Rh3Y7 (P63mc, #186) by PBE => compression modulus 60 GPa